First-principles data

crystal & system & functional & remark & result \\
\hline
V_O + H near the interface of a-Al2O3 on a-InGaZn4O7 & 1.0 Å from interface 1 on the amorphous InGaZn4O7 side & HISS & one site in one model; a lower structure may be missing; the passivant doesn't stay bonded at the defect; includes a wider rearrangement of the stack; its depth differs with its charge; not checked against measurements & detachment energy of hydrogen as a free atom when the Fermi level lies at the valence band edge of amorphous InGaZn4O7 5.25 eV; binding energy of H relative to a free H atom (positive if bound), Fermi level at midgap of amorphous InGaZn4O7 3.55 eV \\
a Ge dangling bond (backed by three Ge) with added H near the interface of Al2O3 on Ge(001) & 0.3 Å into the Ge from interface 1, the upper (001) face of Ge against Al2O3 & r²SCAN & one site in one model; includes a wider rearrangement of the stack; a lower structure may be missing; not checked against measurements & H binding energy with respect to the isolated atom, Fermi energy at the valence-band edge of Ge (positive if binding is favourable) 1.59 eV; E_b vs. free H atom (E_F at Ge midgap, positive if bound) 1.72 eV; E_bind (isolated H atom reference, E_F = E_CBM(Ge), > 0 if bound) 1.86 eV \\
Ti substituting for Ga, with H added, near the a-Al2O3/a-InGaZnO4 interface & 2.2 Å from interface 1 on the amorphous InGaZnO4 side & r²SCAN & one site in one model; not checked against measurements & detachment energy of hydrogen as a free atom when the Fermi level lies at the valence band edge of amorphous InGaZnO4 4.61 eV; binding energy of H relative to a free H atom (positive if bound), Fermi level at midgap of amorphous InGaZnO4 3.85 eV; E_bind of H (isolated-atom reference, positive = stable against loss of the atom), E_F at the amorphous InGaZnO4 CBM 3.10 eV \\
Al on Ga's site with added H near the interface of amorphous SiO2 on amorphous InGaZnO4 (model 2) & 2.3 Å into the amorphous InGaZnO4 from interface 1 & HSE & one site in one model; not checked against measurements & detachment energy of hydrogen as a free atom when the Fermi level lies at the valence band edge of amorphous InGaZnO4 5.40 eV; binding energy of H relative to a free H atom (positive if bound), Fermi level at midgap of amorphous InGaZnO4 4.08 eV; E_bind of H (isolated-atom reference, positive = stable against loss of the atom), E_F at the amorphous InGaZnO4 CBM 2.77 eV \\
a regular C-C bond with added H near the interface of SiO2 on the polar faces of 4H-SiC (model 4) & 1.1 Å into the 4H-SiC from interface 1, the Si face, (0001), of 4H-SiC against SiO2 & HSE & one site in one model; the defect moves or rebonds away from this site; the passivant doesn't stay bonded at the defect; not checked against measurements & energy gain on capture of a free H atom (positive if bound) without change of the charge state +1 4.00 eV; binding energy relative to an isolated H atom (positive if bound) with the Fermi level at the 4H-SiC valence band maximum 2.93 eV \\
W substituting for In, with H added, near the a-HfO2/a-In3GaZn2O8 interface & 6.6 Å from interface 1 on the amorphous In3GaZn2O8 side & r²SCAN & one site in one model; not checked against measurements & detachment energy of hydrogen as a free atom when the Fermi level lies at the valence band edge of amorphous In3GaZn2O8 4.04 eV; binding energy of H relative to a free H atom (positive if bound), Fermi level at midgap of amorphous In3GaZn2O8 3.45 eV; E_bind of H (isolated-atom reference, positive = stable against loss of the atom), E_F at the amorphous In3GaZn2O8 CBM 2.86 eV \\
Si₂N dangling-bond center near the Si(001)–Si3N4 interface after H addition & 1.4 Å from interface 2 on the amorphous Si3N4 side & HISS & one site in one model; a lower structure may be missing; not checked against measurements & energy gain on capture of a free H atom (positive if bound) without change of the charge state 0 5.00 eV; H binding energy with respect to the isolated atom, Fermi energy at the valence-band edge of Si (positive if binding is favourable) 4.85 eV; E_b vs. free H atom (E_F at Si midgap, positive if bound) 4.14 eV; E_bind (isolated H atom reference, E_F = E_CBM(Si), > 0 if bound) 3.44 eV \\
V_O + H near the interface of a-Al2O3 on a-InGa3Zn2O8 & 5.2 Å from interface 1 on the amorphous Al2O3 side & r²SCAN & one site in one model; not checked against measurements & energy gain on capture of a free H atom (positive if bound) without change of the charge state +1 3.98 eV \\
regular As-As bond with added H near the interface of Al2O3 on As-terminated In0.5Ga0.5As(001) & 1.2 Å into the In0.5Ga0.5As from its upper (001) interface with Al2O3, arsenic-terminated (interface 1) & r²SCAN & one site in one model; includes a wider rearrangement of the stack; not checked against measurements & energy gain on capture of a free H atom (positive if bound) without change of the charge state +1 3.07 eV; binding energy relative to an isolated H atom (positive if bound) with the Fermi level at the valence band maximum of In0.5Ga0.5As 2.73 eV; H removal energy referenced to the free atom at E_F = (E_c + E_v)/2 of In0.5Ga0.5As (positive if bound) 2.64 eV; energy cost of removing the bound H as a free atom with E_F at the conduction band edge of In0.5Ga0.5As 2.54 eV \\
Ge on Zn's site with added H near the interface of amorphous HfO2 on amorphous InGaZn4O7 & 2.3 Å into the amorphous InGaZn4O7 from interface 1 & HSE & one site in one model; not checked against measurements & detachment energy of hydrogen as a free atom when the Fermi level lies at the valence band edge of amorphous InGaZn4O7 5.50 eV; binding energy of H relative to a free H atom (positive if bound), Fermi level at midgap of amorphous InGaZn4O7 4.26 eV; E_bind of H (isolated-atom reference, positive = stable against loss of the atom), E_F at the amorphous InGaZn4O7 CBM 3.02 eV \\
V_O + H near the interface of a-HfO2 on a-In2O3 & 0.0 Å from interface 1 on the amorphous HfO2 side & r²SCAN & one site in one model; a lower structure may be missing; the passivant doesn't stay bonded at the defect; includes a wider rearrangement of the stack; its depth differs with its charge; not checked against measurements & detachment energy of hydrogen as a free atom when the Fermi level lies at the valence band edge of amorphous In2O3 4.80 eV; binding energy of H relative to a free H atom (positive if bound), Fermi level at midgap of amorphous In2O3 4.24 eV; E_bind of H (isolated-atom reference, positive = stable against loss of the atom), E_F at the amorphous In2O3 CBM 3.68 eV \\
normal Si-Si bond with added hydrogen near the Si(001)/SiO2 interface in model 2 & at a depth of 1.9 Å in the Si from interface 1 & HSE & one site in one model; the passivant doesn't stay bonded at the defect; the defect moves or rebonds away from this site; includes a wider rearrangement of the stack; not checked against measurements & energy gain on capture of a free H atom (positive if bound) without change of the charge state 0 1.45 eV \\
N dangling bond (backed by three Ga) with added H near the interface of SiO2 on the polar faces of Al0.25Ga0.75N & 1.1 Å from the SiO2/N-face Al0.25Ga0.75N(000-1) interface (interface 2), on the Al0.25Ga0.75N side & r²SCAN & one site in one model; the defect moves or rebonds away from this site; a lower structure may be missing; not checked against measurements & energy gain on capture of a free H atom (positive if bound) without change of the charge state +1 5.10 eV \\
V_O + H near the interface of a-Al2O3 on a-In3GaZn2O8 & 1.3 Å from interface 1 on the amorphous Al2O3 side & HSE & one site in one model; a nearby site is lower; a lower state of another sort isn't counted; a lower structure may be missing; the passivant doesn't stay bonded at the defect; includes a wider rearrangement of the stack; its depth differs with its charge; not checked against measurements & detachment energy of hydrogen as a free atom when the Fermi level lies at the valence band edge of amorphous In3GaZn2O8 6.10 eV; binding energy of H relative to a free H atom (positive if bound), Fermi level at midgap of amorphous In3GaZn2O8 4.97 eV; E_bind of H (isolated-atom reference, positive = stable against loss of the atom), E_F at the amorphous In3GaZn2O8 CBM 3.84 eV \\
O dangling bond (backed by one Si) with added H near the interface of SiO2 on Si0.75Ge0.25(001) strained to Si & 5.4 Å from interface 1 on the amorphous SiO2 side & HSE & one site in one model; has a partly filled orbital; a lower structure may be missing; this method missed its lab check & energy gain on capture of a free H atom (positive if bound) without change of the charge state 0 5.43 eV \\
Ga dangling bond (backed by three As) with added H near the interface of HfO2 on GaAs(110) & 0.9 Å into the GaAs from interface 2, lower (110) face of GaAs against HfO2 & HISS & one site in one model; a lower structure may be missing; not checked against measurements & energy gain on capture of a free H atom (positive if bound) without change of the charge state 0 3.15 eV; binding energy relative to an isolated H atom (positive if bound) with the Fermi level at the valence band maximum of GaAs 1.83 eV; H removal energy referenced to the free atom at E_F = (E_c + E_v)/2 of GaAs (positive if bound) 2.64 eV; energy cost of removing the bound H as a free atom with E_F at the conduction band edge of GaAs 2.94 eV \\
V_O + H near the interface of a-HfO2 on a-InGa3Zn2O8 & 1.4 Å from interface 1 on the amorphous InGa3Zn2O8 side & HSE & one site in one model; includes a wider rearrangement of the stack; a lower structure may be missing; the passivant doesn't stay bonded at the defect; not checked against measurements & energy gain on capture of a free H atom (positive if bound) without change of the charge state +2 1.33 eV \\
Si substituting for Ga, with H added, near the a-HfO2/a-InGaZnO4 interface & 2.8 Å from interface 1 on the amorphous InGaZnO4 side & HISS & one site in one model; includes a wider rearrangement of the stack; not checked against measurements & detachment energy of hydrogen as a free atom when the Fermi level lies at the valence band edge of amorphous InGaZnO4 6.37 eV; binding energy of H relative to a free H atom (positive if bound), Fermi level at midgap of amorphous InGaZnO4 4.60 eV; E_bind of H (isolated-atom reference, positive = stable against loss of the atom), E_F at the amorphous InGaZnO4 CBM 2.82 eV \\
O vacancy with added H near the interface of HfO2/SiO2 on Si0.75Ge0.25(001) strained to Si & 0.1 Å deep in amorphous SiO2, taking interface 1, its contact with the top (001) face of Si0.75Ge0.25, as the origin & r²SCAN & one site in one model; not checked against measurements & energy gain on capture of a free H atom (positive if bound) without change of the charge state 0 1.46 eV; energy gain on capture of a free H atom (positive if bound) without change of the charge state -1 3.60 eV; binding energy relative to an isolated H atom (positive if bound) with the Fermi level at the valence band maximum of Si0.75Ge0.25 1.88 eV; H removal energy referenced to the free atom at E_F = (E_c + E_v)/2 of Si0.75Ge0.25 (positive if bound) 1.59 eV; energy cost of removing the bound H as a free atom with E_F at the conduction band edge of Si0.75Ge0.25 1.68 eV \\
vacant O site with hydrogen introduced, located close to where amorphous Al2O3 meets the (001) face of bixbyite In2O3 & depth into In2O3 (bixbyite) from interface 1: 4.7 Å & HISS & one site in one model; the passivant doesn't stay bonded at the defect; not checked against measurements & energy gain on capture of a free H atom (positive if bound) without change of the charge state +2 1.65 eV \\
N dangling bond (backed by three Ga) with added H near the interface of SiO2 on the polar faces of GaN & 1.1 Å from the SiO2/N-face GaN(000-1) interface (interface 2), on the GaN side & HSE & one site in one model; a lower structure may be missing; not checked against measurements & energy gain on capture of a free H atom (positive if bound) without change of the charge state 0 4.68 eV; binding energy relative to an isolated H atom (positive if bound) with the Fermi level at the valence band maximum of GaN 4.68 eV; H removal energy referenced to the free atom at E_F = (E_c + E_v)/2 of GaN (positive if bound) 4.68 eV; energy cost of removing the bound H as a free atom with E_F at the conduction band edge of GaN 3.30 eV \\
a Si dangling bond (backed by two Si and one O) with added H near the interface of HfO2/nitrided SiO2 on Si(001) & 0.4 Å into the Si from interface 4, the lower (001) face of Si against SiO2 & r²SCAN & one site in one model; a lower structure may be missing; the same calculation in HSE06 missed its lab check & energy gain on capture of a free H atom (positive if bound) without change of the charge state 0 3.66 eV; H binding energy with respect to the isolated atom, Fermi energy at the valence-band edge of Si (positive if binding is favourable) 3.66 eV; E_b vs. free H atom (E_F at Si midgap, positive if bound) 3.66 eV; E_bind (isolated H atom reference, E_F = E_CBM(Si), > 0 if bound) 3.66 eV \\
N dangling bond (backed by two Si) with added H near the interface of SiO2 on Si3N4 & 3.7 Å from interface 2 on the amorphous Si3N4 side & HSE & one site in one model; the defect moves or rebonds away from this site; a lower structure may be missing; not checked against measurements & detachment energy of hydrogen as a free atom when the Fermi level lies at the valence band edge of amorphous Si3N4 3.74 eV \\